First-principles data

Compound & Space group & System & Method & Remark & Result \\
\hline
α-AlF3(01-12) at the hexacoordinated surface site & - & ligand transfer F* + Al(C2H5)3 → C2H5* + AlF(C2H5)2, which hands C2H5 to a top Al atom (originally bonded to 6 F), 1.92 nm² surface cell & rev-vdW-DF2//r2SCAN+rVV10 & not checked against measurements & energy of the most strongly bound state found (relative to the separated reactants) -1.91 eV \\
indium gallium zinc oxide & R3m, No. 160 & oxygen-site phosphorus (P_O), ordered cell, site: O (nearest neighbors 3 Ga, 1 Zn), charge state: +1, P off-site after relaxation, defect conc.: 1e20 cm^-3, carrier scattering excluded & r2SCAN + T-matrix and Boltzmann transport & this method missed its lab check on dopants that give free carriers; the real, disordered material conducts heat much less well & mean phonon-defect scattering rate from the mass change alone (1.5 THz) 0.024 ns⁻¹ \\
O2 adsorbate on MgO(111) hydroxylated to 13.1 bridging OH per nm² & - & associative (non-dissociative) adsorption at 1.09 nm⁻² & HSE06-D3//r2SCAN+rVV10 & not checked against measurements; the gap nearly closes, so it's sensitive to the cell and method & adsorption energy (negative if bound) -0.10 eV \\
Sr:Hf0.5Zr0.5O2 in the antipolar Pbca phase, 6.25 cation% Sr, with compensating V_O on 3.12% of O sites & - & lattice-matched to the polar phase's (111) plane under 0% biaxial strain, own minimum-energy orientation, cation disorder from a single Hf15Zr15Sr2O62 SQS & r²SCAN & not checked against measurements & shortest edge of the pseudocubic cell 5.039 Å; middle edge of the pseudocubic cell 5.133 Å; longest edge of the pseudocubic cell 5.285 Å \\